Relaxed structures from a DFT study of a Ga vacancy near the interface of pseudomorphic Al0.5Ga0.5N on GaN(0001)

They can include metastable forms and reference structures, such as a clean host or a free molecule. Learned potentials proposed many of the starting structures, and made any amorphous part.

A periodic cell (Al80Ga239N320, charge -2, net moment 1 μB), relaxed in HSE06:
639
Lattice="12.7344 11.0283 0 -12.7344 11.0283 0 0 0 25.6158" pbc="T T T"
N 0 1.841 0.728
N -4.778 4.594 0.681
N -1.591 4.597 0.728
N 1.589 4.595 0.684
N 4.776 4.597 0.729
N -6.369 7.352 0.678
N -3.182 7.353 0.726
N -0.003 7.351 0.683
N 3.184 7.354 0.728
N 6.363 7.352 0.684
N -11.142 10.113 0.725
N -7.961 10.11 0.68
N -4.774 10.111 0.726
N -1.595 10.107 0.682
N 1.593 10.109 0.726
N 4.772 10.108 0.682
N 7.958 10.111 0.728
N 11.137 10.111 0.684
N -9.554 12.867 0.683
N -6.366 12.869 0.727
N -3.187 12.865 0.682
N 0.001 12.865 0.725
N 3.18 12.863 0.679
N 6.368 12.867 0.725
N 9.547 12.866 0.683
N -4.78 15.623 0.684
N -1.593 15.623 0.727
N 1.588 15.623 0.666
N 4.777 15.624 0.721
N -3.185 18.383 0.729
N -0.003 18.38 0.669
N 3.184 18.382 0.709
Ga -3.191 3.674 1.332
Ga 0.003 3.679 1.347
Ga 3.177 3.674 1.334
Ga -4.783 6.431 1.329
Ga -1.589 6.437 1.347
Ga 1.585 6.431 1.335
Ga 4.779 6.437 1.348
Ga -9.547 9.189 1.335
Ga -6.374 9.187 1.328
Ga -3.18 9.193 1.345
Ga -0.006 9.188 1.333
Ga 3.187 9.194 1.347
Ga 6.361 9.188 1.333
Ga 9.554 9.194 1.346
Ga -11.139 11.95 1.345
Ga -7.965 11.944 1.331
Ga -4.772 11.95 1.345
Ga -1.598 11.945 1.331
Ga 4.769 11.946 1.33
Ga 11.136 11.945 1.333
Ga 1.596 11.951 1.343
Ga 7.962 11.951 1.345
Ga -6.363 14.707 1.347
Ga -3.189 14.702 1.332
Ga 0.007 14.709 1.336
Ga 3.175 14.704 1.319
Ga 6.369 14.708 1.342
Ga -4.782 17.459 1.334
Ga -1.585 17.466 1.337
Ga 1.587 17.459 1.315
Ga 4.775 17.466 1.333
Ga -0.005 20.213 1.323
N -3.186 3.676 3.295
N 0.001 3.678 3.304
N 3.18 3.676 3.296
N -4.778 6.432 3.293
N -1.591 6.435 3.304
N 1.589 6.433 3.297
N 4.776 6.435 3.305
N -9.55 9.192 3.295
N -6.37 9.19 3.292
N -3.183 9.191 3.303
N -0.003 9.189 3.295
N 3.184 9.192 3.304
N 6.364 9.19 3.296
N 9.551 9.192 3.304
N -11.142 11.95 3.302
N -7.962 11.947 3.294
N -4.775 11.948 3.302
N -1.595 11.946 3.293
N 1.593 11.948 3.301
N 4.773 11.946 3.293
N 7.96 11.949 3.303
N 11.14 11.948 3.295
N -6.367 14.706 3.304
N -3.188 14.703 3.294
N 0.001 14.705 3.296
N 3.18 14.703 3.286
N 6.369 14.705 3.3
N -4.779 17.461 3.296
N -1.591 17.463 3.297
N 1.589 17.461 3.283
N 4.776 17.463 3.294
N -0.003 20.218 3.289
Ga -0.002 1.838 3.93
Ga -4.776 4.596 3.932
Ga -1.594 4.595 3.931
Ga 1.591 4.596 3.936
Ga 4.773 4.595 3.932
Ga -6.369 7.352 3.928
Ga -3.187 7.352 3.93
Ga -0.001 7.354 3.935
Ga 3.181 7.353 3.932
Ga 6.367 7.354 3.935
Ga -11.144 10.107 3.924
Ga -7.96 10.109 3.929
Ga -4.778 10.109 3.929
Ga -1.592 10.11 3.933
Ga 1.59 10.11 3.93
Ga 4.775 10.111 3.934
Ga 7.957 10.11 3.931
Ga 11.144 10.11 3.931
Ga -9.551 12.867 3.933
Ga -6.369 12.865 3.93
Ga -3.184 12.867 3.932
Ga -0.002 12.867 3.926
Ga 3.183 12.869 3.928
Ga 6.365 12.867 3.928
Ga 9.55 12.867 3.934
Ga -4.775 15.624 3.933
Ga -1.592 15.624 3.924
Ga 1.592 15.625 3.924
Ga 4.772 15.624 3.922
Ga -3.184 18.38 3.928
Ga 0.001 18.381 3.925
Ga 3.181 18.379 3.921
N -0.002 1.839 5.889
N -4.776 4.596 5.889
N -1.593 4.596 5.891
N 1.591 4.596 5.893
N 4.774 4.596 5.891
N -6.368 7.353 5.886
N -3.185 7.352 5.889
N -0.001 7.353 5.893
N 3.182 7.353 5.892
N 6.366 7.353 5.893
N -11.144 10.11 5.884
N -7.959 10.11 5.886
N -4.777 10.109 5.888
N -1.593 10.109 5.891
N 1.59 10.109 5.889
N 4.774 10.11 5.892
N 7.957 10.11 5.89
N 11.142 10.11 5.889
N -9.551 12.867 5.891
N -6.368 12.866 5.889
N -3.185 12.866 5.889
N -0.002 12.866 5.885
N 3.183 12.866 5.886
N 6.366 12.866 5.887
N 9.55 12.867 5.891
N -4.777 15.624 5.891
N -1.593 15.623 5.884
N 1.591 15.624 5.882
N 4.774 15.623 5.882
N -3.185 18.381 5.887
N 0 18.381 5.883
N 3.182 18.38 5.88
Ga -3.185 3.677 6.526
Ga -0.002 3.676 6.527
Ga 3.183 3.676 6.527
Ga -4.777 6.434 6.524
Ga -1.594 6.434 6.527
Ga 1.591 6.434 6.528
Ga 4.774 6.434 6.528
Ga -9.552 9.189 6.52
Ga -6.368 9.19 6.523
Ga -3.186 9.19 6.526
Ga -0.001 9.192 6.527
Ga 3.182 9.192 6.527
Ga 6.367 9.192 6.527
Ga 9.55 9.19 6.524
Ga -11.144 11.946 6.523
Ga -7.96 11.946 6.525
Ga -4.777 11.947 6.526
Ga -1.592 11.948 6.524
Ga 1.591 11.948 6.523
Ga 4.774 11.949 6.525
Ga 7.957 11.948 6.526
Ga 11.142 11.947 6.525
Ga -6.368 14.704 6.526
Ga -3.184 14.704 6.523
Ga 0 14.705 6.52
Ga 3.183 14.706 6.52
Ga 6.365 14.705 6.522
Ga -4.775 17.462 6.525
Ga -1.592 17.462 6.521
Ga 1.592 17.462 6.519
Ga 4.773 17.461 6.52
Ga 0 20.218 6.522
N -3.184 3.676 8.482
N -0.001 3.677 8.485
N 3.183 3.677 8.483
N -4.776 6.433 8.479
N -1.593 6.434 8.485
N 1.591 6.434 8.484
N 4.774 6.434 8.486
N -9.551 9.19 8.475
N -6.368 9.19 8.477
N -3.185 9.19 8.484
N -0.001 9.191 8.483
N 3.182 9.191 8.486
N 6.367 9.191 8.483
N 9.549 9.191 8.481
N -11.144 11.949 8.48
N -7.96 11.948 8.479
N -4.777 11.946 8.483
N -1.593 11.947 8.479
N 1.591 11.947 8.479
N 4.775 11.948 8.479
N 7.958 11.947 8.484
N 11.142 11.948 8.481
N -6.369 14.704 8.484
N -3.186 14.703 8.477
N -0.001 14.704 8.476
N 3.183 14.704 8.472
N 6.367 14.704 8.478
N -4.776 17.462 8.481
N -1.593 17.462 8.478
N 1.592 17.462 8.471
N 4.775 17.462 8.474
N -0.001 20.218 8.476
Ga -0.001 1.837 9.121
Ga -4.777 4.596 9.119
Ga -1.595 4.595 9.123
Ga 1.592 4.596 9.12
Ga 4.774 4.595 9.122
Ga -6.369 7.352 9.117
Ga -3.188 7.352 9.122
Ga -0.001 7.355 9.12
Ga 3.182 7.354 9.123
Ga 6.368 7.354 9.12
Ga -11.143 10.108 9.116
Ga -7.959 10.108 9.117
Ga -4.78 10.107 9.123
Ga -1.593 10.111 9.12
Ga 1.589 10.112 9.124
Ga 4.776 10.113 9.12
Ga 7.958 10.109 9.123
Ga 11.144 10.109 9.116
Ga -9.55 12.866 9.118
Ga -6.37 12.864 9.122
Ga -3.183 12.867 9.119
Ga -0.001 12.866 9.119
Ga 3.183 12.869 9.117
Ga 6.364 12.867 9.122
Ga 9.551 12.867 9.12
Ga -4.774 15.623 9.118
Ga -1.593 15.622 9.114
Ga 1.593 15.625 9.115
Ga 4.773 15.624 9.117
Ga -3.184 18.38 9.118
Ga 0.004 18.379 9.116
Ga 3.182 18.378 9.118
N -0.003 1.837 11.078
N -4.774 4.596 11.071
N -1.595 4.594 11.08
N 1.593 4.597 11.075
N 4.772 4.595 11.08
N -6.365 7.354 11.066
N -3.187 7.35 11.079
N 0.001 7.355 11.075
N 3.18 7.353 11.081
N 6.369 7.354 11.074
N -11.144 10.111 11.067
N -7.957 10.111 11.066
N -4.781 10.107 11.079
N -1.592 10.111 11.074
N 1.588 10.111 11.081
N 4.777 10.111 11.074
N 7.958 10.107 11.08
N 11.143 10.111 11.068
N -9.549 12.868 11.071
N -6.371 12.865 11.078
N -3.183 12.866 11.072
N -0.004 12.863 11.071
N 3.185 12.866 11.066
N 6.364 12.865 11.078
N 9.553 12.867 11.074
N -4.774 15.625 11.072
N -1.599 15.62 11.064
N 1.594 15.624 11.06
N 4.775 15.621 11.064
N -3.188 18.38 11.074
N 0.004 18.38 11.067
N 3.182 18.379 11.066
Ga -3.189 3.676 11.721
Ga 0.001 3.676 11.71
Ga 3.181 3.674 11.721
Ga -4.784 6.432 11.723
Ga -1.593 6.435 11.711
Ga 1.588 6.433 11.721
Ga 4.777 6.436 11.71
Ga -9.55 9.186 11.714
Ga -6.375 9.185 11.725
Ga -3.185 9.191 11.712
Ga -0.004 9.193 11.723
Ga 3.184 9.196 11.712
Ga 6.365 9.191 11.722
Ga 9.555 9.19 11.711
Ga -11.14 11.945 11.71
Ga -7.962 11.941 11.722
Ga -4.775 11.947 11.711
Ga -1.592 11.949 11.725
Ga 7.959 11.949 11.711
Ga 11.14 11.944 11.721
Ga 1.593 11.956 11.716
Ga 4.769 11.951 11.725
Ga -6.365 14.704 11.71
Ga -3.184 14.702 11.722
Ga 0.002 14.708 11.705
Ga 3.182 14.706 11.722
Ga 6.363 14.708 11.712
Ga -4.776 17.46 11.721
Ga -1.589 17.458 11.698
Ga 1.6 17.455 11.733
Ga 4.773 17.461 11.715
Ga 0.002 20.218 11.71
N -9.524 9.218 13.643
N 0.016 14.72 13.635
N -1.565 17.473 13.643
N 4.812 17.471 13.643
N -3.211 3.658 13.686
N 0.031 3.695 13.662
N 3.153 3.662 13.685
N -4.803 6.414 13.683
N 1.562 6.418 13.686
N -1.56 6.451 13.662
N 4.806 6.453 13.663
N -6.401 9.171 13.686
N -3.155 9.206 13.662
N -0.03 9.174 13.687
N 3.214 9.211 13.664
N 6.339 9.173 13.686
N 9.586 9.205 13.664
N -7.989 11.934 13.682
N -1.625 11.928 13.685
N 4.745 11.93 13.685
N 11.114 11.929 13.685
N -11.112 11.97 13.66
N -4.748 11.963 13.662
N 1.621 11.971 13.665
N 7.992 11.963 13.663
N -6.338 14.724 13.661
N -3.218 14.685 13.684
N 3.165 14.686 13.662
N 6.402 14.719 13.659
N -4.805 17.444 13.685
N 1.567 17.44 13.681
N -0.026 20.205 13.667
Al 0.018 18.368 14.222
Ga 0.006 1.838 14.284
Al -4.781 4.594 14.271
Ga -1.59 4.597 14.284
Al 1.591 4.596 14.27
Ga 4.779 4.598 14.283
Al -6.382 7.343 14.281
Ga -3.186 7.352 14.286
Al -0.002 7.355 14.27
Ga 3.186 7.359 14.284
Al 6.368 7.352 14.27
Ga -11.129 10.104 14.282
Al -7.971 10.102 14.28
Ga -4.781 10.106 14.288
Al -1.597 10.11 14.272
Ga 1.593 10.122 14.288
Al 4.775 10.114 14.273
Ga 7.967 10.11 14.285
Al 11.152 10.103 14.272
Al -9.551 12.865 14.27
Ga -6.367 12.866 14.285
Al -3.186 12.863 14.271
Ga 0.003 12.886 14.301
Al 3.18 12.883 14.288
Ga 6.367 12.871 14.286
Al 9.551 12.864 14.27
Al -4.774 15.621 14.271
Ga -1.58 15.621 14.285
Al 1.589 15.616 14.32
Ga 4.769 15.631 14.29
Ga -3.171 18.375 14.285
Ga 3.185 18.376 14.364
N 1.536 15.407 16.105
N -0.26 18.491 16.084
N 0.031 1.86 16.241
N -4.801 4.569 16.166
N -1.56 4.611 16.241
N 1.56 4.581 16.165
N 4.804 4.617 16.241
N -6.353 7.326 16.169
N -0.028 7.332 16.165
N 6.333 7.332 16.165
N -3.142 7.363 16.241
N 3.213 7.37 16.241
N -11.105 10.143 16.237
N -7.97 10.145 16.169
N -4.746 10.125 16.242
N -1.632 10.075 16.165
N 1.621 10.122 16.243
N 4.751 10.081 16.167
N 7.994 10.123 16.242
N 11.114 10.099 16.168
N -3.225 12.84 16.165
N 3.172 12.822 16.173
N 9.522 12.847 16.165
N -9.581 12.862 16.165
N -6.332 12.899 16.241
N 6.404 12.879 16.241
N -4.809 15.606 16.166
N -1.576 15.625 16.24
N 4.812 15.639 16.238
N -3.167 18.391 16.244
N 3.389 18.513 16.2
N -0.004 12.841 16.25
Ga -3.195 3.67 16.809
Al 0.007 3.681 16.805
Ga 3.175 3.675 16.81
Ga -4.777 6.424 16.811
Al -1.582 6.436 16.805
Ga 1.583 6.431 16.809
Al 4.78 6.439 16.805
Al -9.522 9.175 16.798
Ga -6.392 9.175 16.8
Al -3.184 9.186 16.804
Ga -0.01 9.188 16.808
Al 3.191 9.198 16.804
Ga 6.362 9.184 16.809
Al 9.566 9.189 16.807
Al -4.774 11.947 16.805
Ga -1.61 11.928 16.813
Ga 4.765 11.944 16.809
Ga 11.136 11.945 16.811
Al -11.129 11.954 16.806
Ga -7.96 11.957 16.813
Al 1.598 11.964 16.8
Al 7.966 11.95 16.805
Al -6.359 14.713 16.806
Ga -3.192 14.689 16.811
Al 0.034 14.705 16.803
Ga 3.127 14.747 16.799
Al 6.36 14.712 16.803
Al -1.616 17.422 16.839
Ga -4.79 17.453 16.812
Al 4.757 17.486 16.794
Ga 0.025 20.244 16.84
N 0.035 3.699 18.701
N -1.554 6.452 18.701
N 4.808 6.455 18.701
N -9.512 9.232 18.703
N -3.152 9.205 18.701
N 3.218 9.21 18.701
N 9.586 9.21 18.703
N -11.108 11.975 18.702
N -4.745 11.967 18.702
N 1.624 11.964 18.701
N 7.996 11.966 18.701
N -6.335 14.729 18.702
N 0.02 14.71 18.709
N 6.405 14.721 18.701
N -1.571 17.477 18.716
N 4.821 17.479 18.701
N -3.213 3.658 18.77
N 3.152 3.664 18.771
N -4.8 6.412 18.774
N 1.561 6.416 18.77
N -6.399 9.174 18.768
N -0.033 9.171 18.77
N 6.337 9.171 18.771
N -7.988 11.942 18.776
N -1.633 11.92 18.776
N 4.749 11.924 18.773
N 11.111 11.934 18.771
N -3.221 14.683 18.773
N 3.155 14.683 18.773
N -4.812 17.443 18.772
N -0.033 20.213 18.781
N 1.539 17.451 18.995
Ga 0.011 1.842 19.336
Al -4.786 4.592 19.334
Ga -1.585 4.6 19.336
Al 1.586 4.594 19.337
Ga 4.784 4.602 19.337
Al -6.383 7.345 19.329
Al 6.361 7.35 19.338
Ga -3.178 7.354 19.337
Al -0.006 7.351 19.336
Ga 3.191 7.36 19.336
Ga -11.123 10.107 19.338
Al -7.969 10.105 19.332
Ga -4.774 10.11 19.332
Al -1.602 10.104 19.336
Ga 1.599 10.121 19.332
Al 4.771 10.109 19.335
Ga 7.97 10.114 19.336
Al 11.14 10.107 19.34
Al -9.556 12.865 19.337
Ga -6.359 12.873 19.338
Al -3.191 12.861 19.337
Ga 0.005 12.875 19.332
Al 3.177 12.876 19.326
Ga 6.373 12.875 19.333
Al 9.545 12.864 19.336
Al -4.779 15.62 19.338
Ga -1.573 15.622 19.342
Ga 4.769 15.637 19.322
Al 1.582 15.66 19.306
Ga -3.174 18.384 19.344
Al 0.02 18.364 19.344
Ga 3.146 18.364 19.265
N -4.809 4.574 21.231
N 1.556 4.577 21.231
N -6.393 7.334 21.229
N -0.035 7.331 21.231
N 6.327 7.332 21.232
N -7.989 10.1 21.231
N -1.629 10.083 21.232
N 4.741 10.085 21.231
N 11.099 10.1 21.235
N -3.222 12.845 21.233
N 3.151 12.835 21.228
N 9.514 12.85 21.231
N -9.587 12.851 21.233
N -4.814 15.604 21.233
N 1.553 15.563 21.245
N 0.029 1.859 21.301
N -1.561 4.614 21.301
N 4.804 4.615 21.302
N -3.15 7.369 21.302
N 3.212 7.369 21.3
N -11.114 10.133 21.306
N -4.744 10.128 21.299
N 1.621 10.123 21.299
N 7.987 10.128 21.301
N -6.336 12.888 21.303
N 0.023 12.871 21.303
N 6.398 12.883 21.3
N -1.568 15.64 21.309
N 4.807 15.64 21.299
N -3.168 18.401 21.307
N -0.08 18.386 21.262
N 3.239 18.416 21.304
Ga 1.583 17.457 21.756
Ga -3.197 3.673 21.863
Al 0.004 3.68 21.866
Ga 3.173 3.671 21.865
Ga -4.788 6.428 21.86
Al -1.587 6.437 21.866
Ga 1.581 6.428 21.865
Al 4.778 6.437 21.867
Al -9.542 9.186 21.856
Ga -6.38 9.183 21.858
Al -3.181 9.192 21.865
Ga -0.011 9.185 21.863
Al 3.188 9.194 21.865
Ga 6.356 9.185 21.864
Al 9.554 9.195 21.868
Al -11.138 11.949 21.866
Ga -7.969 11.942 21.862
Al -4.771 11.949 21.865
Ga -1.603 11.939 21.862
Ga 4.763 11.942 21.858
Ga 11.13 11.945 21.865
Al 1.596 11.951 21.86
Al 7.962 11.952 21.865
Al -6.362 14.709 21.867
Ga -3.193 14.699 21.864
Al 0.007 14.701 21.864
Ga 3.169 14.698 21.852
Al 6.366 14.71 21.86
Ga -4.79 17.456 21.867
Al -1.595 17.467 21.873
Al 4.774 17.471 21.851
Ga -0.015 20.217 21.868
N -3.217 3.658 23.826
N 0.035 3.699 23.764
N 3.148 3.66 23.827
N -4.808 6.413 23.825
N 1.557 6.415 23.826
N -1.556 6.454 23.764
N 4.808 6.455 23.765
N -9.516 9.219 23.762
N -6.402 9.172 23.824
N -3.15 9.21 23.763
N -0.035 9.17 23.826
N 3.218 9.21 23.763
N 6.332 9.17 23.827
N 9.584 9.212 23.766
N -7.994 11.932 23.826
N -1.63 11.925 23.826
N 4.742 11.926 23.824
N 11.107 11.932 23.828
N -11.109 11.974 23.765
N -4.743 11.967 23.764
N 1.626 11.965 23.762
N 7.994 11.968 23.763
N -6.335 14.726 23.765
N -3.224 14.682 23.828
N 0.026 14.719 23.766
N 3.153 14.68 23.824
N 6.405 14.723 23.761
N -4.814 17.442 23.829
N 1.554 17.442 23.789
N -1.568 17.479 23.772
N 4.815 17.48 23.759
N -0.037 20.209 23.833
Ga 0.005 1.842 24.388
Al -4.781 4.594 24.394
Ga -1.588 4.599 24.388
Al 1.587 4.594 24.398
Ga 4.779 4.599 24.39
Al -6.374 7.349 24.391
Ga -3.181 7.355 24.386
Al -0.005 7.351 24.398
Ga 3.187 7.357 24.389
Al 6.362 7.351 24.399
Ga -11.136 10.113 24.383
Al -7.965 10.107 24.392
Ga -4.773 10.111 24.385
Al -1.598 10.107 24.396
Ga 1.596 10.114 24.386
Al 4.771 10.108 24.396
Ga 7.963 10.114 24.388
Al 11.139 10.109 24.398
Al -9.555 12.866 24.397
Ga -6.364 12.869 24.387
Al -3.189 12.863 24.396
Ga 0.004 12.869 24.384
Al 3.18 12.866 24.392
Ga 6.37 12.871 24.384
Al 9.546 12.866 24.397
Al -4.781 15.621 24.398
Ga -1.589 15.624 24.386
Al 1.588 15.631 24.368
Ga 4.778 15.628 24.377
Ga -3.181 18.384 24.39
Al 0.003 18.374 24.372
Ga 3.177 18.378 24.354
